r2SCAN+U predicts that orthorhombic CdPuO$_{4}$ [Cmmm, #65] has a volume of 14.0 Å³/atom.
DFT-r2SCAN predicts that orthorhombic Ga$_{2}$Al [Cmmm, #65] has a permittivity at 633 nm (ε1) of -64 and a permittivity at 633 nm (ε2) of 17.